With r²SCAN+rVV10, we obtain for CdIn4As4Se [R3m] a formation enthalpy of -0.42 eV atom⁻¹. Calculations on a two-dimensional (2D) nanosheet of titanium(IV) telluride [R-3m, No. 166] (4 layers) with HSE06+D3(BJ) yield an electronic density of states near the Fermi level (within about 0.2 eV) of 0.292 states/eV per atom. Calculations on ditantalum silicide [I4/mcm, No. 140] with DFT-r2SCAN yield a lattice parameter a of 6.169 Å and a lattice parameter c of 5.048 Å. Experiment gives Ta2Si (I4/mcm) a = 6.142, c = 5.029 Å (C16). Calculations on Ca3IrSn3 [C2/m, No. 12] with PET-MAD-S 1.6 (machine-learned potential) yield a wavenumber of the lowest-lying optical phonon at the Brillouin zone centre (negative if imaginary) of 42.35 cm-1. Calculations on Ir8SiGe3 [Pm, No. 6] with MACE-MPA-0 (machine-learned potential) yield a formation enthalpy of -0.19 eV atom⁻¹. Calculations on the neutral vanadium vacancy (site 1 of 2) in TaNb3V2C3 [P3m1, No. 156] (36-atom cell) with GAM yield an electronic density of states near the Fermi level (within about 0.4 eV) of 0.567 states/eV per atom. With HSE06+BSE, we obtain for NaCuTiF6 [P312, No. 149] a ground-state direct-exciton binding energy of 1.003 eV, an energy of the first bright exciton of 1.585 eV and a photon energy at which the absorption coefficient reaches 10 μm⁻¹ of 1.485 eV. Calculations on the neutral O vacancy (2-fold site) in MgAuSe2O6 [P-1, No. 2] (30-atom cell) with DFT-HSE06 (remark: doubtful: the average over energy may be far from the value at the Fermi level itself, and can even change the other way) yield an electronic density of states near the Fermi level (within about 0.4 eV) of 0.111 states/eV per atom. With DFT (LDA), we obtain for Pb at the Mo position in MoPt2 [Cmcm, No. 63] (1 in 12) an electronic density of states near the Fermi level (within about 0.4 eV) of 0.624 states/eV per atom. Calculations on Na2BiInSe4 [P2/m] with WC (remark: doubtful: it includes the strain energy of another functional's geometry) yield a formation enthalpy of -0.76 eV atom⁻¹. With DFT (LDA), we obtain for Ge substituting for Sn in HfSnPtS6 [P3m1] (1 in 4) (remark: doubtful: it includes the strain energy of another functional's geometry) a ΔE_sub of 0.54 eV. Calculations on the (101) face of γ-CuTi-type TiAg (5.4 Å film) with r²SCAN+SOC yield an electron work function of 3.88 eV. Calculations on the (10-10) surface of TiNbAl [P63/mmc] (7.9 Å film) with DFT-r2SCAN yield a surface energy σ of 2.49 J m⁻². With DFT-r2SCAN, we obtain for Sc at the Ti position in Hf3TiAl8 [R3m, No. 160] (1 in 4) a lattice parameter a of 5.237 Å, a lattice parameter c of 25.65 Å, an average bond length at the dopant site (16 nearest neighbors) of 3.119 Å and a change in average atomic volume of 0.694 %. Calculations on the (110) face of Zr3GeO [Cmcm, No. 63] (10.1 Å film) with DFT (LDA) (remark: doubtful: it includes the strain energy of another functional's geometry) yield a surface energy σ of 2.14 J m⁻². Calculations on CaTiIr2Ge [I-4m2] with DFT (LDA) yield an electronic density of states near the Fermi level (within about 0.4 eV) of 0.700 states/eV per atom. With DFT-PBEsol, we obtain for W at the Si position in davemaoite (monocalcium silicate) [Pm-3m, No. 221] (1 in 8) a computed max. energy gap near E_F of 2.819 eV and a computed gap between the highest occupied and lowest unoccupied levels of 0.000 eV. Calculations on LiGaS2 [I-42d] with DFT-PBEsol yield a photon energy at which the absorption coefficient reaches 10 μm⁻¹ of 3.590 eV, a reflectance at 589 nm of 18.68 %, a RI at 589 nm of 2.522, an extinction coefficient at 589 nm of 0.000, a RI at 193 nm of 2.279 and an extinction coefficient at 193 nm of 1.722. With r²SCAN+rVV10, we obtain for Si at the As position (site 1 of 3) in Pb2As3O6Br [P21/m, No. 11] (1 in 12) a computed max. energy gap near E_F of 1.351 eV and a computed gap between the highest occupied and lowest unoccupied levels of 1.021 eV. With DFT-PBEsol, we obtain for Cd at the Ag position in Mg4PdAg2 [R-3m, No. 166] (1 in 8) a ΔE_sub of 0.22 eV. Calculations on MgCdPbHgSe4 [I-4, No. 82] with DFT (LDA) yield an electron effective mass of 0.60 m_e. Calculations on the neutral Pt vacancy in CaPtZnAl2 [I4mm, No. 107] (25-atom cell, from the pure elements) with DFT-PBEsol yield an E_form of 2.72 eV. Calculations on Bi at the Mo position (site 1 of 2) in Mo2VSnS8 [P3m1, No. 156] (1 in 6) with DFT-HSE06 yield an electronic density of states near the Fermi level (within about 0.4 eV) of 0.130 states/eV per atom, an electron spin polarization in an energy window around E_F of 3.64 % and a highest spin magnetic moment among all atomic sites of 1.228 μ_B. Calculations on the (101) surface of Ta5Mn4Rh [P4/mmm] (11.8 Å film) with DFT-HSE06 yield an electron work function of 3.97 eV. Calculations on Si at the Ge position in Mn3SnGe2 [P6/mmm, No. 191] (1 in 12) with DFT-r2SCAN yield a lattice parameter a of 5.274 Å, a lattice parameter c of 4.007 Å, an average bond length at the dopant site (6 nearest neighbors) of 2.486 Å and a change in average atomic volume of -0.480 %. With DFT (LDA), we obtain for Nb5Rh [P2/m, No. 10] an electronic density of states near the Fermi level (within about 0.4 eV) of 0.877 states/eV per atom. With DFT-HSE06, we obtain for a neutral Ni vacancy in HfNi2B2 [I4/mmm] (25-atom cell, from the pure elements) (remark: doubtful: it includes the strain energy of another functional's geometry) an E_form of 2.54 eV. With DFT-r2SCAN, we obtain for B-type Sc2O3 [C2/m] a lattice parameter a of 13.28 Å, a length of lattice vector b of 3.203 Å and a lattice parameter c of 8.020 Å. With DFT-r2SCAN, we obtain for the neutral Al vacancy in CrPt2Al [P4/mmm, No. 123] (32-atom cell) an electronic density of states near the Fermi level (within about 0.4 eV) of 0.514 states/eV per atom, an electron spin polarization in an energy window around E_F of 44.26 %, a total spin moment per cell of 31.38 μ_B and a highest spin magnetic moment among all atomic sites of 3.541 μ_B. Calculations on the (100) face of Y2RhSi2 [P4/mbm, No. 127] (9.7 Å film) with DFT-r2SCAN yield a nearest-neighbor distance averaged over all atoms of 2.673 Å, a film thickness (nucleus to nucleus) of 8.748 Å and a shortest interatomic distance of 2.460 Å. With DFT-HSE06, we obtain for Se at the N position in manganese mononitride [Fm-3m, No. 225] (1 in 16) (remark: not the ground state; doubtful: it includes the strain energy of another functional's geometry) a ΔE_sub of 2.65 eV. Calculations on a neutral Ag antisite on the Cu site (site 1 of 2) in AgCu2I4 [I-4, No. 82] (35-atom cell) with DFT-PBEsol yield an electronic density of states near the Fermi level (within about 0.4 eV) of 0.679 states/eV per atom.